Calculated properties

According to transition-state theory on ωB97M-V//r²SCAN+rVV10, the reaction [CH3O3S]* + Ru(tmm)(CO)3 → [CH3O3S]Ru(tmm)(CO)2* + CO (Ru(tmm)(CO)3 = tricarbonyl(trimethylenemethane)ruthenium) at a full inhibitor layer of methanesulfonic acid (bound by MeSO3H + OH* → CH3SO3* + H2O; 0.7 per nm²) on methylated a-SiO<sub>2</sub> representing SiOCH, with surface densities of 2.8 nm⁻² for Si-CH<sub>3</sub> and 1.4 nm⁻² for OH (1.45 nm² supercell, gas pressure 10 Pa) (remark: not checked against measurements; an unconfirmed saddle; one patch of a glass that a learned potential made; the slab may have a lower form; with estimated vibrations) has a log10 of the net rate per site in s⁻¹, ignoring competing reactions (150 °C) of -16.5, a log10 of the net rate per site in s⁻¹, ignoring competing reactions (250 °C) of -13.5 and a log10 of the net rate per site in s⁻¹, ignoring competing reactions (350 °C) of -11.4.